Simulation summary

Q: What does HSE06 give for the (0 0 1) surface plane of AgPbAsS3 (P2_1/c) (10.8-Å-thick slab)?
A: The conduction band minimum below the vacuum level is 3.5 eV.